Formula, Space group, Case, Theory, Remark, Result
Lu2Ir3Si5, "Ibam, orthorhombic", "r2SCAN cell and atomic positions, with b > a > c", HSE, -, "a-axis ρ₀λ figure of merit in the constant-mean-free-path approximation 34.4 ×10⁻¹⁶ Ω m²; ρλ along the b axis at constant λ 29.2 ×10⁻¹⁶ Ω m²; ρλ along the c axis at constant λ 24.6 ×10⁻¹⁶ Ω m²; resistivity times electron mean free path (same λ for all states, from the directional mean of the conductivity) 28.9 ×10⁻¹⁶ Ω m²"
Mo2N (dimolybdenum nitride), "I4_1/amd, tetragonal", -, TASK, not checked against measurements; the lattice has imaginary phonons at 295 K in one or more functionals, a-axis ρ₀λ figure of merit in the constant-mean-free-path approximation 7.94 ×10⁻¹⁶ Ω m²; ρλ along the c axis at constant λ 8.95 ×10⁻¹⁶ Ω m²; orientation-averaged ρ₀λ figure of merit in the constant-mean-free-path approximation 8.25 ×10⁻¹⁶ Ω m²
LuRhSn, P-62m, r2SCAN structure, HSE, -, "a-axis ρ₀λ figure of merit in the constant-mean-free-path approximation 21.3 ×10⁻¹⁶ Ω m²; ρλ along the c axis at constant λ 15.6 ×10⁻¹⁶ Ω m²; resistivity times electron mean free path (same λ for all states, from the directional mean of the conductivity) 19.0 ×10⁻¹⁶ Ω m²"
Cd3In, "Pm-3m, cubic", r2SCAN-optimized geometry, HSE, the lattice has imaginary phonons at 295 K in one or more functionals, "resistivity–mean free path product, constant-λ approximation 8.44 ×10⁻¹⁶ Ω m²"
Ni3Ti-type TiPt3, -, r2SCAN-optimized geometry, HSE, -, "a-axis ρ₀λ figure of merit in the constant-mean-free-path approximation 193 ×10⁻¹⁶ Ω m²; ρλ along the c axis at constant λ 63.6 ×10⁻¹⁶ Ω m²; resistivity times electron mean free path (same λ for all states, from the directional mean of the conductivity) 115 ×10⁻¹⁶ Ω m²"
C15 HfNi2, -, r2SCAN-optimized geometry, r2SCAN + SOC, -, "resistivity–mean free path product, constant-λ approximation 16.6 ×10⁻¹⁶ Ω m²"
Lu2Ni12As7, "P-6, hexagonal", r2SCAN-optimized geometry, HSE, -, "a-axis ρ₀λ figure of merit in the constant-mean-free-path approximation 45.0 ×10⁻¹⁶ Ω m²; ρλ along the c axis at constant λ 13.5 ×10⁻¹⁶ Ω m²; resistivity times electron mean free path (same λ for all states, from the directional mean of the conductivity) 25.3 ×10⁻¹⁶ Ω m²"
La3Te4, I-43d, r2SCAN structure, HSE, "without dispersion, so weakly bound layers or chains may lie too far apart", "resistivity–mean free path product, constant-λ approximation 29.0 ×10⁻¹⁶ Ω m²"
LiCo6Ge6, P6/mmm, r2SCAN structure, HSE, -, "a-axis ρ₀λ figure of merit in the constant-mean-free-path approximation 51.1 ×10⁻¹⁶ Ω m²; ρλ along the c axis at constant λ 6.49 ×10⁻¹⁶ Ω m²; resistivity times electron mean free path (same λ for all states, from the directional mean of the conductivity) 15.5 ×10⁻¹⁶ Ω m²"
YPd2Al, "P6_3/mmc, hexagonal", r2SCAN-optimized geometry, LAK, -, "a-axis ρ₀λ figure of merit in the constant-mean-free-path approximation 10.1 ×10⁻¹⁶ Ω m²; ρλ along the c axis at constant λ 15.0 ×10⁻¹⁶ Ω m²; resistivity times electron mean free path (same λ for all states, from the directional mean of the conductivity) 11.4 ×10⁻¹⁶ Ω m²"
MoNi4, "I4/m, tetragonal", r2SCAN-optimized geometry, LAK, -, "a-axis ρ₀λ figure of merit in the constant-mean-free-path approximation 12.4 ×10⁻¹⁶ Ω m²; ρλ along the c axis at constant λ 8.94 ×10⁻¹⁶ Ω m²; resistivity times electron mean free path (same λ for all states, from the directional mean of the conductivity) 11.0 ×10⁻¹⁶ Ω m²"
NbRh, "Pmma, orthorhombic", -, TASK, not checked against measurements; the lattice has imaginary phonons at 295 K in one or more functionals, a-axis ρ₀λ figure of merit in the constant-mean-free-path approximation 11.7 ×10⁻¹⁶ Ω m²; ρλ along the b axis at constant λ 6.67 ×10⁻¹⁶ Ω m²; ρλ along the c axis at constant λ 7.46 ×10⁻¹⁶ Ω m²; orientation-averaged ρ₀λ figure of merit in the constant-mean-free-path approximation 8.12 ×10⁻¹⁶ Ω m²
Sc2Ir5SiB2, "P4/mbm, tetragonal", r2SCAN-optimized geometry, LAK, -, "a-axis ρ₀λ figure of merit in the constant-mean-free-path approximation 63.3 ×10⁻¹⁶ Ω m²; ρλ along the c axis at constant λ 10.1 ×10⁻¹⁶ Ω m²; resistivity times electron mean free path (same λ for all states, from the directional mean of the conductivity) 23.0 ×10⁻¹⁶ Ω m²"
TiSnSb, "Fddd, orthorhombic", "r²SCAN geometry, a < b < c setting", r²SCAN, -, "a-axis ρ₀λ figure of merit in the constant-mean-free-path approximation 20.0 ×10⁻¹⁶ Ω m²; ρλ along the b axis at constant λ 18.3 ×10⁻¹⁶ Ω m²; ρλ along the c axis at constant λ 27.0 ×10⁻¹⁶ Ω m²; resistivity times electron mean free path (same λ for all states, from the directional mean of the conductivity) 21.2 ×10⁻¹⁶ Ω m²"
BaRu3Sn6, "Cmcm, orthorhombic", "r2SCAN cell and atomic positions, with b > a > c", LAK, -, "a-axis ρ₀λ figure of merit in the constant-mean-free-path approximation 37.4 ×10⁻¹⁶ Ω m²; ρλ along the b axis at constant λ 314 ×10⁻¹⁶ Ω m²; ρλ along the c axis at constant λ 19.4 ×10⁻¹⁶ Ω m²; resistivity times electron mean free path (same λ for all states, from the directional mean of the conductivity) 36.8 ×10⁻¹⁶ Ω m²"
anti-rutile dititanium nitride, -, r2SCAN-optimized geometry, r²SCAN, -, "a-axis ρ₀λ figure of merit in the constant-mean-free-path approximation 20.5 ×10⁻¹⁶ Ω m²; ρλ along the c axis at constant λ 7.38 ×10⁻¹⁶ Ω m²; resistivity times electron mean free path (same λ for all states, from the directional mean of the conductivity) 12.9 ×10⁻¹⁶ Ω m²"
rocksalt zirconium mononitride, -, -, LAK, not checked against measurements, "resistivity–mean free path product, constant-λ approximation 6.69 ×10⁻¹⁶ Ω m²"
D019 MoIr3, -, r2SCAN-optimized geometry, GGA-PBEsol, -, "a-axis ρ₀λ figure of merit in the constant-mean-free-path approximation 9.58 ×10⁻¹⁶ Ω m²; ρλ along the c axis at constant λ 8.46 ×10⁻¹⁶ Ω m²; resistivity times electron mean free path (same λ for all states, from the directional mean of the conductivity) 9.17 ×10⁻¹⁶ Ω m²"
RbGa7, "R-3m, rhombohedral", r2SCAN-optimized geometry, HSE, -, "a-axis ρ₀λ figure of merit in the constant-mean-free-path approximation 36.1 ×10⁻¹⁶ Ω m²; ρλ along the c axis at constant λ 242 ×10⁻¹⁶ Ω m²; resistivity times electron mean free path (same λ for all states, from the directional mean of the conductivity) 50.4 ×10⁻¹⁶ Ω m²"
CrB-type vanadium monoboride, "Cmcm, orthorhombic", "r2SCAN cell and atomic positions, with b > a > c", LAK, -, "a-axis ρ₀λ figure of merit in the constant-mean-free-path approximation 18.4 ×10⁻¹⁶ Ω m²; ρλ along the b axis at constant λ 12.2 ×10⁻¹⁶ Ω m²; ρλ along the c axis at constant λ 11.9 ×10⁻¹⁶ Ω m²; resistivity times electron mean free path (same λ for all states, from the directional mean of the conductivity) 13.6 ×10⁻¹⁶ Ω m²"
2H-calcium digermanide, -, r2SCAN-optimized geometry, GGA-PBEsol, -, "a-axis ρ₀λ figure of merit in the constant-mean-free-path approximation 66.6 ×10⁻¹⁶ Ω m²; ρλ along the c axis at constant λ 92.7 ×10⁻¹⁶ Ω m²; resistivity times electron mean free path (same λ for all states, from the directional mean of the conductivity) 73.5 ×10⁻¹⁶ Ω m²"
Rh3Te4, "C2/m, monoclinic", "r2SCAN-relaxed structure, b < c < a", r²SCAN, -, "resistivity times electron mean free path (same λ for all states, from the directional mean of the conductivity) 21.0 ×10⁻¹⁶ Ω m²"
hcp zirconium, -, r2SCAN-optimized geometry, r2SCAN + SOC, -, "a-axis ρ₀λ figure of merit in the constant-mean-free-path approximation 16.5 ×10⁻¹⁶ Ω m²; ρλ along the c axis at constant λ 11.7 ×10⁻¹⁶ Ω m²; resistivity times electron mean free path (same λ for all states, from the directional mean of the conductivity) 14.5 ×10⁻¹⁶ Ω m²"
B20 PtAl, -, -, HSE, not checked against measurements, "resistivity–mean free path product, constant-λ approximation 38.9 ×10⁻¹⁶ Ω m²"
ZrCuSi, "Pnma, orthorhombic", "after r2SCAN structural relaxation, unit cell with b < a < c", LAK, -, "a-axis ρ₀λ figure of merit in the constant-mean-free-path approximation 13.9 ×10⁻¹⁶ Ω m²; ρλ along the b axis at constant λ 24.0 ×10⁻¹⁶ Ω m²; ρλ along the c axis at constant λ 24.9 ×10⁻¹⁶ Ω m²; resistivity times electron mean free path (same λ for all states, from the directional mean of the conductivity) 19.5 ×10⁻¹⁶ Ω m²"
V3S, I-42m, r2SCAN structure, HSE, -, "a-axis ρ₀λ figure of merit in the constant-mean-free-path approximation 32.7 ×10⁻¹⁶ Ω m²; ρλ along the c axis at constant λ 13.7 ×10⁻¹⁶ Ω m²; resistivity times electron mean free path (same λ for all states, from the directional mean of the conductivity) 22.3 ×10⁻¹⁶ Ω m²"
LiBaGe2, Pnma, "r2SCAN structure, axes b < a < c", r2SCAN + SOC, -, "a-axis ρ₀λ figure of merit in the constant-mean-free-path approximation 24.1 ×10⁻¹⁶ Ω m²; ρλ along the b axis at constant λ 30.5 ×10⁻¹⁶ Ω m²; ρλ along the c axis at constant λ 356 ×10⁻¹⁶ Ω m²; resistivity times electron mean free path (same λ for all states, from the directional mean of the conductivity) 38.9 ×10⁻¹⁶ Ω m²"
Ca5Pb3, "P6_3/mcm, hexagonal", r2SCAN-optimized geometry, HSE, -, "a-axis ρ₀λ figure of merit in the constant-mean-free-path approximation 72.0 ×10⁻¹⁶ Ω m²; ρλ along the c axis at constant λ 16.5 ×10⁻¹⁶ Ω m²; resistivity times electron mean free path (same λ for all states, from the directional mean of the conductivity) 33.9 ×10⁻¹⁶ Ω m²"
Heusler LiPd2Ge, "Fm-3m, cubic", r2SCAN-optimized geometry, r2SCAN + SOC, the lattice has imaginary phonons at 295 K in one or more functionals, "resistivity–mean free path product, constant-λ approximation 7.88 ×10⁻¹⁶ Ω m²"
Pt9Cu3B5, "P-62m, hexagonal", r2SCAN-optimized geometry, LAK, -, "a-axis ρ₀λ figure of merit in the constant-mean-free-path approximation 58.8 ×10⁻¹⁶ Ω m²; ρλ along the c axis at constant λ 11.5 ×10⁻¹⁶ Ω m²; resistivity times electron mean free path (same λ for all states, from the directional mean of the conductivity) 24.9 ×10⁻¹⁶ Ω m²"
LuPd2Si2, "I4/mmm, tetragonal", -, HSE, not checked against measurements, a-axis ρ₀λ figure of merit in the constant-mean-free-path approximation 14.7 ×10⁻¹⁶ Ω m²; ρλ along the c axis at constant λ 7.53 ×10⁻¹⁶ Ω m²; orientation-averaged ρ₀λ figure of merit in the constant-mean-free-path approximation 11.1 ×10⁻¹⁶ Ω m²
LiPtIn2, Fm-3m, r2SCAN structure, r2SCAN + SOC, -, "resistivity–mean free path product, constant-λ approximation 12.6 ×10⁻¹⁶ Ω m²"